Simulation summary

The (001) surface of PtNi3 in C2/m (8.5 Å film) was studied in r²SCAN, where its WF equals 4.94 eV.